{"formula": "hydroxylated monoclinic HfO2 (001) facet with 7.6 μ-OH groups per nm²", "case": "surface O atom (bonded to H and 2 Hf, and to Hf of the adsorbate; level with the adsorbate-free surface's top heavy atom) beside the adsorbed product of the step O-H* + Hf(NEtMe)4 → O-Hf(NEtMe)3* + HNEtMe, at a coverage of 0.95/nm²", "xc": "r2SCAN+rVV10", "remark": "the product may have lower forms", "bond length O-H [Å]": 0.96, "shortest bond length O-Hf [Å]": 2.18, "longest bond length O-Hf [Å]": 2.32, "bond length O-Hf (to the adsorbate) [Å]": 2.20}
{"formula": "α-cristobalite SiO2(101) with 4.9 single silanols per nm²", "case": "surface O atom (bonded to H and Si, and to Zr of the adsorbate; level with the adsorbate-free surface's top heavy atom) beside the adsorbed product of the step O-ZrCl3* + NH3 → O-ZrCl2(NH2)* + HCl (earlier: ZrCl4 binds at O-H and loses Cl as HCl), coverage 0.61 per nm²", "xc": "r2SCAN+rVV10", "remark": "the product may have lower forms", "bond length O-H [Å]": 0.97, "bond length O-Si [Å]": 1.67, "bond length O-Zr (to the adsorbate) [Å]": 2.41}
{"formula": "amorphous Al2O3 surface at a coverage of 7.2 OH per nm²", "case": "surface O atom (bonded to H and 2 Al; donating an H bond to O; 2.5 Å below the adsorbate-free surface's top heavy atom) beside reacted SiHCl3 (split into Cl2H2OSi (with OH from the slab, with no bond to the surface) and Cl (on Al)), at a coverage of 0.90/nm²", "xc": "r2SCAN+rVV10", "remark": "one small patch, and a learned potential made the glass; the surface is metastable, as it has a lower form; other products may be lower", "bond length O-H [Å]": 1.01, "shortest bond length O-Al [Å]": 1.77, "longest bond length O-Al [Å]": 1.79, "hydrogen-bond length from H to its acceptor (donated to O) [Å]": 1.66}
{"formula": "amorphous InGaZnO4 surface at a coverage of 6.9 OH per nm²", "case": "surface O atom (bonded to 2 H and Zn; donating an H bond to Cl, donating an H bond to O; 0.2 Å below the adsorbate-free surface's top heavy atom) beside reacted HCl (split into Cl (on In) and H (on O)), at a coverage of 0.86/nm²", "xc": "r2SCAN+rVV10", "remark": "one small patch, and a learned potential made the glass; the surface is metastable, as it has a lower form; other products may be lower", "bond length O-H [Å]": 0.98, "bond length O-Zn [Å]": 2.20, "hydrogen-bond length from H to its acceptor (donated to O) [Å]": 1.73, "hydrogen-bond length from H to its acceptor (donated to Cl) [Å]": 2.07}